Calculated properties

## B2NP (space group P-4m2), +2% equibiaxial strain in (001)
B3LYP results
calculated min. direct gap: 2.182 eV

## YCu2Zn3 (space group P6/mmm)
SevenNet-l3i5 (machine-learned potential) results
remark: without LO-TO splitting
top zone-centre optical mode: 245 cm-1

## Cd5HgO6 (space group C2/m)
HSE06 results
enthalpy of formation: -0.9 eV atom⁻¹

## VFe3Se4 (space group P-43m)
r2SCAN results
remark: doubtful: the gap is so narrow that the bands may be crossed or inverted
calculated band gap: 0.1 eV

## TiPd5Sb (space group P4/mmm)
HSE06 results
calculated band gap: 0.0 eV

## Cd3HgS2Te2 (space group P3m1), +2% strain applied along the [0001] axis
MACE-MPA-0 (machine-learned potential) results
remark: without LO-TO splitting
top zone-centre optical mode: 240 cm-1

## TiZr3N4 (space group Pmmm)
LDA (VWN) results
electronic DOS in a window of about ±0.2 eV centered on the Fermi energy: 0.354 states/eV per atom

## Ta2Ti2CN (space group P-3m1)
PET-MAD-S 1.6 (machine-learned potential) results
Voigt–Reuss–Hill shear modulus: 105.4 GPa
Hill-averaged Young's modulus: 269.8 GPa
elastic tensor component C11: 379.3 GPa
elastic tensor component C12: 105.0 GPa
elastic tensor component C13: 115.8 GPa
elastic tensor component C33: 404.5 GPa

## IrRhIn2 (space group P4/mmm)
r2SCAN results
basal-plane ρλ: 13.24 10⁻¹⁶ Ω m²
out-of-plane (c-axis) ρλ product: 18.22 10⁻¹⁶ Ω m²

## Zr6Al2GaC3 (space group C2/m), -2% biaxial strain in the (001) plane
PET-OMAD-S (machine-learned potential) results
volume: 16 Å³/atom

## Zr6PtIn (space group Pm-3)
PET-MAD-S 1.6 (machine-learned potential) results
Voigt–Reuss–Hill shear modulus: 40.06 GPa
Hill-averaged Young's modulus: 105.9 GPa
elastic tensor component C11: 178.7 GPa
elastic tensor component C12: 59.40 GPa
elastic tensor component C44: 30.55 GPa
VRH Poisson's ratio: 0.322

## Sc2SbTe (space group P-6m2)
PBEsol results
elastic Debye temperature θD: 306.3 K

## Cs2WOCl5 (space group I4mm)
PBEsol results
enthalpy of formation: -1.7 eV atom⁻¹

## RbAg2AuS2 (space group C2/m), +1.6% equibiaxial strain in (010)
PBEsol results
strain energy per atom: 0.956 meV/atom
mean in-plane stress (negative in compression): 0.344 GPa

## PdIn2 (space group I4/mcm), +1.6% equibiaxial strain in (100)
r2SCAN results
lowest zone-centre optic mode frequency (negative when imaginary): 70.39 cm-1

## Zr2C (space group P-3m1)
PET-MAD-S 1.6 (machine-learned potential) results
lowest zone-centre optic mode frequency (negative when imaginary): 181.0 cm-1

## ScAg3As2O8 (space group C2/m), at 8 GPa
SevenNet-0 (machine-learned potential) results
lowest zone-centre optic mode frequency (negative when imaginary): -55.89 cm-1

## scandium aluminate (space group P21/m)
SCAN0 results
calculated min. direct gap: 8.048 eV

## VWMo2Si8 (space group P4/mmm)
HSE06 results
enthalpy of formation: -0.5 eV atom⁻¹

## TiPt3 (space group I4/mmm)
HSE12s results
calculated band gap: 0.0 eV

## TiGeSi2O8 (space group Immm), +0.8% equibiaxial strain in (001)
optB88-vdW results
calculated min. direct gap: 1.512 eV

## Zr2N2S (space group P-3m1), -1.6% uniaxial strain along [0001]
r2SCAN results
strain energy per atom: 2.699 meV/atom
axial stress under uniaxial loading (tensile positive): -3.526 GPa

## VSiO2 (space group R-3m)
r2SCAN+rVV10 results
volume: 10 Å³/atom

## TeSbBr (space group P3m1), on the lattice of TeAsBr
rev-vdW-DF2 results
remark: without LO-TO splitting
top zone-centre optical mode: 211 cm-1

## BeCdSeTe (space group Pmm2)
HSE06 results
a-axis length: 4.044 angstrom
cell parameter along the b axis: 4.132 angstrom
unit-cell edge length c: 6.060 angstrom
calculated density: 5.379 g cm⁻³
average nearest-neighbor distance: 2.441 angstrom
minimum distance from Te to its nearest neighbors: 2.458 angstrom

## Zn2GeSiN4 (space group I-42m)
optB88-vdW results
remark: doubtful: it includes the strain energy of another functional's geometry
enthalpy of formation: -0.6 eV atom⁻¹

## Sc2HfN (space group Immm), -2.4% equibiaxial strain in (001)
r2SCAN results
lowest zone-centre optic mode frequency (negative when imaginary): 159.5 cm-1

## LaCuAl5 (space group P4/mmm)
HSE06 results
calculated band gap: 0.0 eV

## CoAuNi (space group I4mm)
PET-OMat-S (machine-learned potential) results
enthalpy of formation: 0.1 eV atom⁻¹

## In2AlN3 (space group P3m1), (0001) biaxial strain, ε∥ = -3%, ε⊥ = 0
M06-HF results
calculated min. direct gap: 7.730 eV

## Lu2Ga2SiGe3O14 (space group C2/m)
PBEsol0 results
remark: doubtful: it includes the strain energy of another functional's geometry
enthalpy of mixing ΔH_mix from the R-3m end members Lu4SiGe3O14 and Ga4SiGe3O14: -7.259 meV/atom

## SrCaCl2 (space group R-3m)
rSCAN results
calculated band gap: 0.0 eV